Simulation summary

ordered SrHf₀.₅Zr₀.₅O₃ (P4/mmm), under an applied pressure of 20 GPa by PET-OMat-S+D3(BJ) (machine-learned potential) -> mean atomic volume 13 Å3/atom
ordered MnZr₀.₅Ti₀.₅O₃ (R3), (0001) in-plane biaxial strain of +0.75% by LDA -> cell length a 5.219 Å, c-axis lattice parameter 13.82 Å, density 5.272 g cm⁻³, avg. NN distance rNN 1.978 Å, shortest Ti–neighbor distance in the first coordination shell 1.898 Å, largest Ti–ligand distance in the first coordination shell 2.071 Å
ordered Si₀.₅Ge₀.₅ (P6₃/mmc) by LDA (remark: doubtful: it includes the strain energy of another functional's geometry) -> energy difference ΔE with respect to the P3m1 phase 257.8 meV/atom
O₈SnTi₃ (C2/m), +2.4% biaxial strain in (001), no Poisson relaxation by LDA -> direction-averaged hole mass mh (harmonic mean) 2.454 m0, average in-plane stress (tensile positive) 11.94 GPa
ordered Ga₀.₅Al₀.₅As₀.₂₅Sb₀.₇₅ (R3m) by PET-OMat-S (machine-learned potential) (remark: without LO-TO splitting) -> ω_max(Γ) 322 cm-1
ordered Hf₀.₅Ti₀.₅Si₂ (F222), under an applied pressure of 2.5 GPa by GGA-PBE -> largest Ti–ligand distance in the first coordination shell 2.885 Å, ΔV/V -1.726 %
CuMgSSe (P3m1) by vdW-DF-cx -> mean atomic volume 22 Å3/atom
Ag₃Co₂CuSn₂ (P4̄m2) by GGA-PBEsol -> formation enthalpy 0.2 eV per atom
ordered LiAgSe₀.₅Te₀.₅ (P4mm) by PET-MAD-S 1.6 (machine-learned potential) (remark: without LO-TO splitting) -> ω_max(Γ) 283 cm-1
CNTiV (P4/mmm) by LAK -> density of states within about 0.2 eV of the Fermi energy 0.486 states/eV per atom, ⟨vF⟩ 5.325 10⁵ m/s
HfO₆RuSr₂ (C2/m), (001) in-plane biaxial strain of -2% by GGA-PBE -> largest Sr–ligand distance in the first coordination shell 3.202 Å, perpendicular strain ε⊥ along the (001) normal 1.871 %
Sr3CaSe4 (Cmmm), -0.8% biaxial strain in the (001) plane by GGA-PBE -> E_strain 1.281 meV/atom, average in-plane stress (tensile positive) -0.717 GPa
ordered Ga₀.₅In₀.₅As₀.₂₅Sb₀.₇₅ (Pm), (100) in-plane biaxial strain of -3% by LDA -> mean atomic volume 28 Å3/atom
fcc Ir, under an applied pressure of 20 GPa by r²SCAN -> cell length a 3.793 Å, density 23.40 g cm⁻³, avg. NN distance rNN 2.682 Å, shortest Ir–neighbor distance in the first coordination shell 2.682 Å, largest Ir–ligand distance in the first coordination shell 2.682 Å, ΔV/V -4.577 %; vs experimental value: Ir (fcc, Fm-3m) at ambient pressure: a = 3.83 Å (298 K), density 22.5 g/cm³ (293 K)
ordered CdSe₀.₅Te₀.₅ (P3m1) by revPBE -> calculated band gap 0.3 eV
BHf₆Sn₂ (P6̄2m), in the unit cell of Ti₆BSn₂ by GGA-PBE -> avg. NN distance rNN 2.620 Å, average distance from the Hf site to the atoms in its nearest-neighbour shell 2.794 Å
C₅Ge₃Hf₂Si₆ (P3m1) by PET-OMAD-S (machine-learned potential) (remark: doubtful: it includes the strain energy of another functional's geometry) -> formation enthalpy 0.0 eV per atom
HgZnS2 (P63mc), +2.4% uniaxial strain along [11-20] by MACE-MPA-0+D3(BJ) (machine-learned potential) -> E_strain 2.123 meV/atom, uniaxial stress σ (positive in tension) 1.249 GPa
Ru₂Ta (Fd3̄m) by GGA-PBE -> mean atomic volume 16 Å3/atom
Au₃IrTi₄ (P4/mmm) by GGA-PBE -> mean atomic volume 17 Å3/atom
HgN₂Si (P3m1), (112̄0) in-plane biaxial strain of -1.2% by GGA-PBE -> cell length a 3.115 Å, c-axis lattice parameter 5.887 Å, density 8.515 g cm⁻³, avg. NN distance rNN 1.850 Å, shortest Si–neighbor distance in the first coordination shell 1.633 Å, largest Si–ligand distance in the first coordination shell 1.633 Å
BaMoO₃ (Pm3̄m), in the unit cell of BaPbO₃ by GGA-PBEsol -> density of states within about 0.2 eV of the Fermi energy 0.517 states/eV per atom
Cr₆FeNi (Pm3̄) by SevenNet-l3i5 (machine-learned potential) (remark: without LO-TO splitting) -> ω_max(Γ) 303 cm-1
hexagonal diamond Si (P63/mmc), -0.5% biaxial strain in the (10-10) plane by LAK -> E_strain 0.777 meV/atom, average in-plane stress (tensile positive) -1.202 GPa